Simulation summary

compound	symmetry	system	method	longest distance from Ga to its first shell of neighbours [Å]	mean transverse strain [%]
Ga3PAs2	Cm	[001] axis strained uniaxially by +2.4%	PBE	2.518	-0.591